r2SCAN+rVV10 predicts that AuSbTe2 (R-3m) has a B0 of 72 GPa.